* Na[B(OH)3][B3O3F2(OH)2] (P-1, #2): r²SCAN calculated electronic band gap 6.90 eV
* RbGaAl2Br8 (R-3, #148): HSE06 calculated electronic band gap 4.62 eV
* SrV2O(PO4)2 (Pnma, #62): HSE06 calculated electronic band gap 2.43 eV
* KLiTe (P4/nmm, #129): HSE06 calculated electronic band gap 3.37 eV